Formula & Symmetry & Theory & States at the Fermi level [per eV per atom] \\
\hline
Co4Be3B & #123 & r2SCAN meta-GGA & 0.48 \\
Sc4Mo2Ga3C3 & C2/c & r2SCAN meta-GGA & 0.38 \\